{"formula": "orthorhombic Ti₃AlO", "sg": "Cmcm", "xc": "DFT-LDA", "remark": "doubtful: it includes the strain energy of another functional's geometry", "formation energy [eV per atom]": -1.48}
{"formula": "hexagonal LaPd₂Ga", "sg": "P6₃/mmc", "xc": "HSE06 hybrid DFT", "remark": "doubtful: it includes the strain energy of another functional's geometry", "formation energy [eV per atom]": -1.00}
{"formula": "monoclinic LiSrBO₃", "sg": "P2₁/c", "xc": "rev-vdW-DF2", "remark": "doubtful: it includes the strain energy of another functional's geometry", "formation energy [eV per atom]": -2.83}
{"formula": "HfZrSe2Te2", "sg": "Pm", "xc": "r2SCAN meta-GGA", "remark": "doubtful: it includes the strain energy of another functional's geometry", "formation energy [eV per atom]": -1.29}
{"formula": "Ag2HgSiSe4", "sg": "Pmn21", "xc": "PBEsol+D3(BJ)", "remark": "doubtful: it includes the strain energy of another functional's geometry", "formation energy [eV per atom]": -0.12}
{"formula": "orthorhombic Mn₄GaGe", "sg": "Cmcm", "xc": "DFT (PBEsol)", "formation energy [eV per atom]": 0.00}
{"formula": "monoclinic Ga₃BNP₃", "sg": "Cm", "xc": "MACE-MPA-0 (machine-learned potential)", "formation energy [eV per atom]": -0.22}
{"formula": "OsOBrCl", "sg": "C2/c", "xc": "r2SCAN+D3(BJ)", "formation energy [eV per atom]": -0.76}
{"formula": "rhombohedral Ag₅Cu₄", "sg": "R3", "xc": "rMS-RPBEl", "remark": "doubtful: it includes the strain energy of another functional's geometry", "formation energy [eV per atom]": 0.10}
{"formula": "SrAuAs", "sg": "I41md", "xc": "DFT-LDA", "remark": "doubtful: it includes the strain energy of another functional's geometry", "formation energy [eV per atom]": -0.90}
{"formula": "orthorhombic Ag₄Au₂Cu", "sg": "Immm", "xc": "r2SCAN meta-GGA", "formation energy [eV per atom]": -0.01}
{"formula": "triclinic Ru₂TaNbC₃", "sg": "P-1", "xc": "r2SCAN+SOC", "remark": "doubtful: it includes the strain energy of another functional's geometry", "formation energy [eV per atom]": -0.19}